Simulation summary

Calculations on the reaction O-SiH2I* + NH2 → O-SiHI* + NH3 (hydrogen abstraction by a radical; following O-H* + SiH2I2 → O-SiH2I* + HI; the grafted Si is bonded to one O of the surface) on α-cristobalite SiO2(101) with 4.9 single silanols per nm² (1.63 nm² cell) with HSE06-D3(BJ)//r2SCAN+rVV10 with a ωB97M-V cluster correction (remark: not checked against measurements; depends by tenths of an eV on whether the radical is hydrogen-bonded; depends on whether the radical takes a hydrogen bond) yield an energy barrier relative to the adsorbed reactants of 0.24 eV, a transition state energy E_TS referenced to the non-interacting reactants of -0.34 eV, a reverse barrier from the adsorbed products of 1.18 eV and an overall E_a (max. rise from any state to a later state, incl. desorption) of 0.65 eV.

With HSE06-D3(BJ)//r2SCAN+rVV10, we obtain for the reaction SiCl4(g) → SiCl3* + Cl* (dissociative adsorption) at the two atoms of one dimer (bare Si and bare Si) on otherwise chlorine-covered, 2×1-reconstructed (001) surface of silicon (computational cell spanning 2.36 nm^2) (remark: r2SCAN+rVV10 missed its lab check on barriers) an energy barrier relative to the adsorbed reactants of 0.53 eV, a transition state energy E_TS referenced to the non-interacting reactants of -0.11 eV, a reverse activation barrier E_a,r of 2.19 eV and a maximum cumulative rise in energy from any state to a later one on the reaction profile, net of any dips of 0.53 eV.

With rev-vdW-DF2//r2SCAN+rVV10, we obtain for the reaction SiH2Cl2(g) → SiH2Cl* + Cl* (dissociative adsorption) at two bonded surface atoms (bare Ge and bare Ge) on otherwise H-passivated Si(110) surface (1.25 nm² simulation cell) (remark: r2SCAN+rVV10 missed its lab check on barriers) an activation barrier relative to the adsorbed state of 0.45 eV, a relative energy of the transition state (zero = separated reactants) of 0.10 eV, a reverse activation barrier E_a(rev) of 1.48 eV and a maximum uphill energy along the reaction pathway, from any state to any later one of 0.45 eV.

With r2SCAN+rVV10, we obtain for the etch step (*N)3SiF + CHF3(g) → (*N)2SiF2 + *N(CHF2) (CHF3 breaking the Si-N back bond) on non-crystalline Si3N4 with areal densities of 4.3 fluorine atoms/nm² and 4.3 NH groups/nm² (Si site with initial bond lengths Si-F 1.58 Å and Si-N 1.73, 1.77, 1.80 Å, breaking the 1.73 Å bond, 1.16 nm² cell) (remark: this method missed its lab check on barriers; a lower path may exist; its edge-sharing tetrahedra may be unusually reactive; one patch of a glass that a learned potential made; one site of one small amorphous model; the surface is metastable, as it has a lower form) an activation barrier relative to the adsorbed reactants of 3.06 eV, a transition state energy E_TS referenced to the free reactants of 2.72 eV, a backward barrier of 2.13 eV and a largest energy rise from any state to a later one on the reaction profile (overall barrier) of 3.06 eV.